Calculated properties

1. SrGaN in P4/nmm: optB88-vdW energy of formation -0.8 eV/atom
2. KIrSe2 in P-3m1: optB88-vdW energy of formation -0.7 eV/atom
3. Nb2W2O11 in R-3m: rVV10 energy of formation -2.5 eV/atom
4. NbWMoS6 in Cm: rVV10 energy of formation -1.0 eV/atom